First-principles data

At the DFT-LDA level, Y3Se4 (space group R-3m) shows a DOS within ~0.2 eV of E_F of 0.276 states/eV per atom.

At the optB88-vdW level, SrCa3Cu4 (space group P3m1) (+2% uniaxial strain along [1-100]) shows a DOS within ~0.2 eV of E_F of 0.556 states/eV per atom.

At the r²SCAN level, MgAuP (space group P63/mmc) shows a DOS within ~0.2 eV of E_F of 0.140 states/eV per atom.

At the OFR2 level, A15 Mo3Si shows a DOS within ~0.2 eV of E_F of 0.490 states/eV per atom.

According to rev-vdW-DF2, Ga5N4Sb (space group R3m) (+0.5% biaxial strain in the (0001) plane) has a DOS within ~0.2 eV of E_F of 0.134 states/eV per atom, a strain energy per atom of 0.656 meV atom⁻¹ and an average in-plane normal stress (+ tensile, − compressive) of 1.505 GPa.

According to r²SCAN, Hf3Ta3Si4 (space group Amm2) (-2% uniaxial strain along [100]) has a DOS within ~0.2 eV of E_F of 0.279 states/eV per atom, a strain energy per atom of 4.298 meV atom⁻¹ and an applied uniaxial stress (σ > 0 for tension) of -3.938 GPa.

At the revTPSS level, KLaAs (space group Imm2) (at 4 GPa) shows a DOS within ~0.2 eV of E_F of 0.571 states/eV per atom.

According to r²SCAN, Y2Co2In (space group P4/mbm) (remark: doubtful) has a DOS within ~0.2 eV of E_F of 0.809 states/eV per atom, a spin polarization around the Fermi energy of -21.90 % and a maximum local spin moment of 1.325 Bohr magnetons.

At the PBEsol+SOC level, UHg2 (space group P6/mmm) (+3.6% biaxial strain in the (0001) plane) shows a DOS within ~0.2 eV of E_F of 1.589 states/eV per atom, a maximum local spin moment of 2.807 Bohr magnetons and a maximum absolute m_orb over all atomic sites of 1.937 Bohr magnetons.

At the GAM level, PdCoPt4 (space group Pmmm) shows a DOS within ~0.2 eV of E_F of 1.213 states/eV per atom, a spin polarization around the Fermi energy of -57.61 % and a maximum local spin moment of 2.204 Bohr magnetons.

At the r²SCAN level, TiNi7 (space group P-6m2) (on the lattice of VNi7) (remark: doubtful) shows a DOS within ~0.2 eV of E_F of 1.307 states/eV per atom, a spin polarization around the Fermi energy of -70.67 %, a polycrystalline shear modulus in the Voigt-Reuss-Hill approximation of 81.49 GPa, an isotropic Young's modulus in the Voigt–Reuss–Hill (VRH) scheme of 220.0 GPa, a c11 of 358.5 GPa and a c12 of 196.9 GPa.

At the MS-B86bl level, TiPtIn (space group P63/mmc) shows a DOS within ~0.2 eV of E_F of 0.632 states/eV per atom.

At the LDA (VWN) level, MgPd2Ag (space group Fm-3m) shows a DOS within ~0.2 eV of E_F of 0.202 states/eV per atom and a Fermi velocity averaged over the Fermi surface of 9.294 10⁵ m/s.

According to revTPSS, Ti3Nb3Pt2 (space group R32) has a DOS within ~0.2 eV of E_F of 0.655 states/eV per atom.

According to r2SCAN+rVV10, Sc6RuSe2 (space group P-62m) (at 3 GPa) has a DOS within ~0.2 eV of E_F of 0.884 states/eV per atom.

According to r²SCAN, Ti2V2Cu3 (space group P3m1) has a DOS within ~0.2 eV of E_F of 1.287 states/eV per atom.

At the mBEEF level, IrPd2 (space group I4/mmm) (on the lattice of CoPd2) shows a DOS within ~0.2 eV of E_F of 1.498 states/eV per atom and a Fermi velocity averaged over the Fermi surface of 3.664 10⁵ m/s.

At the r²SCAN level, Nb6Mo (space group R-3) shows a DOS within ~0.2 eV of E_F of 1.170 states/eV per atom.

At the WC level, IrAl2 (space group Fm-3m) (+2% uniaxial strain along [111]) shows a DOS within ~0.2 eV of E_F of 0.419 states/eV per atom and a Fermi velocity averaged over the Fermi surface of 8.428 10⁵ m/s.

At the rMS-RPBEl level, ScHfCu4Ga2 (space group P4/mmm) shows a DOS within ~0.2 eV of E_F of 0.579 states/eV per atom.

At the r2SCAN+D3(BJ) level, RuCu2O5 (space group I4mm) (-2.4% biaxial strain in the (001) plane) shows a DOS within ~0.2 eV of E_F of 0.209 states/eV per atom, a strain energy per atom of 14.98 meV atom⁻¹ and an average in-plane normal stress (+ tensile, − compressive) of -6.217 GPa.

According to optB86b-vdW, ZrGe (space group Pnma) has a DOS within ~0.2 eV of E_F of 0.247 states/eV per atom.

According to GGA-PBEsol, Hg2Sn2S3Te (space group P4mm) has a DOS within ~0.2 eV of E_F of 0.342 states/eV per atom.

According to mBEEF, Ti3MnS6 (space group R-3) has a DOS within ~0.2 eV of E_F of 0.343 states/eV per atom, a spin polarization around the Fermi energy of -37.32 % and a maximum local spin moment of 3.724 Bohr magnetons.